First-principles data

Formula; Method; Remark; Result
one Br atom on free-standing monolayer h-BN with a six-atom hole (one ring) whose 6 rim atoms each carry one H; transition-state theory on r2SCAN+rVV10; "not checked against measurements; the atom probably desorbs more easily than it passes; rough, by a factor of ten or more; no tunnelling"; "log10 of the rate constant in s⁻¹ for crossing the barrier through the sheet from the landing site at 25 °C -12.4; log10(A / s⁻¹) for passage through the sheet from the landing site at 25 °C 11.3; log10 of the rate constant in s⁻¹ for crossing the barrier through the sheet from the landing site at 400 °C 0.8; log10(A / s⁻¹) for passage through the sheet from the landing site at 400 °C 11.3"
one Cl atom on free-standing bicrystalline graphene with a 21.8° misorientation (pentagon-heptagon tilt boundary); transition-state theory on RPBE-D3(0) on r2SCAN+rVV10 geometries; "not checked against measurements; bonds of the sheet break open; a lower site may be missing; the atom probably desorbs more easily than it passes; rough, by a factor of ten or more; no tunnelling"; "log10 of the rate constant in s⁻¹ for crossing the barrier through the sheet from the landing site at 25 °C -128.8; log10 of the rate constant in s⁻¹ for crossing the barrier through the sheet from the landing site at 400 °C -50.7"
defect-free freestanding 1H-MoTe2 monolayer with one He atom on it; transition-state theory on RPBE-D3(0) on r2SCAN+rVV10 geometries; "not checked against measurements; rough, by a factor of ten or more; no tunnelling"; "log10 of the permeation rate per pore in s⁻¹ from the gas at 1 bar and 25 °C -58.3; log10 of the permeation rate per pore in s⁻¹ from the gas at 1 bar and 400 °C -22.0"
single H atom on free-standing 1H-MoS2 (monolayer), two S vacancies, one per face, at the shortest possible distance; transition-state theory on rev-vdW-DF2 on r2SCAN+rVV10 geometries; "not checked against measurements; only between two bound sites, not for getting free; leaving the opening costs more; rough, by a factor of ten or more; no tunnelling"; "log10 of the rate constant in s⁻¹ for crossing the barrier through the sheet from the landing site at 25 °C 6.6; log10 of the rate constant in s⁻¹ for crossing the barrier through the sheet from the landing site at 400 °C 10.3"
one He atom on free-standing monolayer 1H-MoS2 with a vacancy of one Mo and all its six S neighbours; transition-state theory on r2SCAN+rVV10; "not checked against measurements; the empty opening is metastable; rough, by a factor of ten or more; no tunnelling"; "log10 of the permeation rate per pore in s⁻¹ from the gas at 1 bar and 25 °C 0.1; log10 of the frequency factor in s⁻¹ for passage through a single pore from the gas at 1 bar, 25 °C 7.2; log10 of the permeation rate per pore in s⁻¹ from the gas at 1 bar and 400 °C 4.2; log10 of the frequency factor in s⁻¹ for passage through a single pore from the gas at 1 bar, 400 °C 7.4"